zinc-blende GeSi in F-43m, In on Si's site
functional: DD-RSH-CAM
remark: a further charge may be stable; this method missed its lab check
highest stable charge: 0.00 e
lowest stable charge: -1 e